WRu2Zn (P4/mmm); vdW-DF3-opt1; calculated VBM–CBM gap: 0.0 eV
RuSi₂W (P-6m2); DFT (r2SCAN); calculated VBM–CBM gap: 0.0 eV
Al₂CdS₄ (R-3m); HSE06+D3(BJ); calculated VBM–CBM gap: 2.4 eV [measured: Al2CdS4 (tetragonal, I-4): band gap 4.2 eV (approximate)]
LaLi5F8 (I-4m2); MN12-SX; calculated VBM–CBM gap: 9.3 eV